Compound; Symmetry; Case; Method; Result
rhombohedral Ba2 Ga2 Sr1 Zn2; No. 166; point defect v_Sr⁰, 28-atom cell; PBEsol; density of electronic states g(E) within roughly 0.4 eV on either side of the Fermi level 0.873 states/eV per atom
phi-Mn₃Al₁₀; -; point defect Zn_Mn, 1 in 6; PBEsol; "density of electronic states g(E) within roughly 0.4 eV on either side of the Fermi level 0.489 states/eV per atom; spin polarization near EF -2.48 %; maximum local spin moment 0.984 μ_B"
orthorhombic Hf1 N4 Ti5 Zr2; No. 25; point defect Nb_Ti (site 4 of 4), 1 in 15; HSE06; density of electronic states g(E) within roughly 0.4 eV on either side of the Fermi level 0.359 states/eV per atom
rhombohedral P2 S4 Zr5; No. 166; point defect Se_P, 1 in 6; r2SCAN-L; density of electronic states g(E) within roughly 0.4 eV on either side of the Fermi level 0.377 states/eV per atom
hexagonal As3 Rh6 Sb1 Sr1; No. 187; point defect v_Rh⁰ (11-fold site), 33-atom cell; r2SCAN; density of electronic states g(E) within roughly 0.4 eV on either side of the Fermi level 0.472 states/eV per atom
monoclinic Ge4 Ni7 Pd1; No. 6; point defect Fe_Ni (site 2 of 7), 1 in 14; vdW-DF; density of electronic states g(E) within roughly 0.4 eV on either side of the Fermi level 0.506 states/eV per atom
tetragonal Ba1 Ga2 Mg1 Zn1; No. 119; -; r2SCAN; density of electronic states g(E) within roughly 0.4 eV on either side of the Fermi level 0.448 states/eV per atom
rhombohedral Pt1 Se6 Ti3; No. 148; point defect v_Se⁰, 30-atom cell; PBEsol; density of electronic states g(E) within roughly 0.4 eV on either side of the Fermi level 0.568 states/eV per atom